Simulation summary

Crystal, Space group, Case, Theory, Remark, Result
As2Se3, C2/m, interstitial Ta, r²SCAN+rVV10, the spin is unsure; a lower state may be missing, "unpaired electrons (charge +4) 1; unpaired electrons (charge -1) 0.0; local moment on the Ta atom (charge +4, in its PAW sphere) 0.42 μB"
silicon (Si), -, Pd_{Si}, r2SCAN meta-GGA, the spin is unsure, "unpaired electrons (charge +2) 0.0; unpaired electrons (charge +1) 1; local moment on the Pd atom (charge +1, in its PAW sphere) 0.17 μB"
β-Si3N4, P63/m, interstitial B, r2SCAN meta-GGA, the spin is unsure; a lower state may be missing, "unpaired electrons (charge -4) 1; local moment on the B atom (charge -4, in its PAW sphere) 0.31 μB"
In₄AsP₃, No. 215, "Feᵢ, atomically ordered alloy", r²SCAN+rVV10, a lower state may be missing, "unpaired electrons (charge +2) 4; unpaired electrons (charge +1) 3; local moment on the Fe atom (charge +2, in its PAW sphere) 3.23 μB; local moment on the Fe atom (charge +1, in its PAW sphere) 2.81 μB"
cristobalite-like germanium diselenide, No. 122, Feᵢ, r²SCAN+rVV10, a lower state may be missing, unpaired electrons (charge +2) 4; unpaired electrons (charge +1) 3; unpaired electrons (charge -1) 3; unpaired electrons (charge -4) 4
Mg₃CdTe₄, No. 215, "Ir_{Cd}, atomically ordered alloy", r²SCAN+rVV10, the spin is unsure, "unpaired electrons (charge +2) 1; unpaired electrons (charge +1) 2; unpaired electrons (charge 0) 3; unpaired electrons (charge -1) 2; local moment on the Ir atom (charge +2, in its PAW sphere) 0.47 μB; local moment on the Ir atom (charge +1, in its PAW sphere) 1.05 μB"
C-type scandium oxide, -, "Be_{Sc}, substitutional on Wyckoff letter d (multiplicity 24), surrounded by 6 oxygen atoms averaging 2.12 Å away", r2SCAN meta-GGA, -, "unpaired electrons (charge +3) 0.0; unpaired electrons (charge +2) 1; unpaired electrons (charge +1) 0.0; unpaired electrons (charge 0) 1; unpaired electrons (charge -1) 0.0; local moment on the Be atom (charge +2, in its PAW sphere) 0.00 μB"
GaAl₃P₄, No. 215, "W_{Ga}, atomically ordered alloy", r2SCAN meta-GGA, the spin is unsure, "unpaired electrons (charge +2) 1; unpaired electrons (charge +1) 2; unpaired electrons (charge -1) 0.0; local moment on the W atom (charge +2, in its PAW sphere) 0.83 μB; local moment on the W atom (charge +1, in its PAW sphere) 1.54 μB"
Ga7AlAs8, F-43m, "C on Ga's site, an ordered alloy, on the 4a site with 4 As neighbours at a mean 2.46 Å", r2SCAN meta-GGA, -, "unpaired electrons (charge +1) 0.0; unpaired electrons (charge 0) 1; unpaired electrons (charge -1) 0.0; local moment on the C atom (charge 0, in its PAW sphere) 0.12 μB"
lead zirconate (PbZrO₃), No. 55, Cr_{Zr}, r2SCAN meta-GGA, -, "unpaired electrons (charge +2) 0.0; unpaired electrons (charge +1) 1; unpaired electrons (charge 0) 2; unpaired electrons (charge -1) 3; unpaired electrons (charge -4) 4; local moment on the Cr atom (charge +1, in its PAW sphere) 1.04 μB"
HZO (HfZrO₄), No. 4, "Feᵢ, atomically ordered alloy", r2SCAN meta-GGA, a lower state may be missing, unpaired electrons (charge +5) 3; unpaired electrons (charge +4) 2; unpaired electrons (charge +3) 1; unpaired electrons (charge +1) 3; unpaired electrons (charge -1) 1; unpaired electrons (charge -2) 0.0
Al7BN8, Cm, "Ir on B's site, an ordered alloy", r2SCAN meta-GGA, the spin is unsure, "unpaired electrons (charge +2) 0.0; unpaired electrons (charge +1) 1; unpaired electrons (charge 0) 2; unpaired electrons (charge -3) 1; unpaired electrons (charge -4) 0.0; local moment on the Ir atom (charge +1, in its PAW sphere) 0.56 μB"